Simulation summary

Crystal & Space group & Case & Method & Remark & Calculated band-gap energy [eV] \\
\hline
Ni$_2$AgIn$_4$ & R$\bar{3}$m & - & HISS & - & 0.00 \\
MgSn3N & Pm-3m & - & DFT-r2SCAN & - & 0.00 \\
MgSb$_4$O$_8$ & P$\bar{1}$ & on the lattice of MgBi4O8 & r2SCAN+D3(BJ) & - & 1.68 \\
Hf$_2$Zr$_2$N$_3$ & R3m & -0.8% uniaxial strain along [0001] & DFT-PBEsol & - & 0.00 \\
Co$_7$Ga & I4/mmm & - & rMS-RPBEl & - & 0.00 \\
GeAs$_2$Te$_4$ & R$\bar{3}$m & R-3m order with 40% unlike pairs & rev-vdW-DF2 & doubtful: the gap is so narrow that the bands may be crossed or inverted & 0.12 \\
HfCuIr$_2$Co$_2$Al$_2$ & P$\bar{4}$m2 & -3% biaxial strain in the (001) plane & PBEsol+DMFT & - & 0.00 \\
ZrV$_2$C$_2$ & R$\bar{3}$m & - & DFT-r2SCAN & - & 0.00 \\
Ga2Al5As4Sb3 & R3m & - & DFT-PBEsol & - & 0.00 \\
Zr$_2$AgNi$_3$In$_2$ & P$\bar{4}$m2 & +3% uniaxial strain along [001], other dimensions held & DFT-HSE06 & - & 0.00 \\
Ta5Mo3 & P4/mmm & - & DFT-HSE06 & - & 0.00 \\
Ca$_2$PtRhSi$_2$ & P2$_1$/m & -0.75% biaxial strain in the (001) plane & AM05 & - & 0.00 \\
PbHg$_2$SSe$_2$ & P3m1 & - & DFT-PBEsol & - & 0.00 \\
PF$_3$ & Ama2 & +0.75% biaxial strain in the (100) plane & DFT (LDA) & - & 5.46 \\
In$_5$AlAs$_2$P$_4$ & P1 & +1% biaxial strain in the (010) plane & AK13 & - & 1.65 \\
COS & R3m & -1% biaxial strain in the (10-10) plane & DFT (LDA) & - & 4.16 \\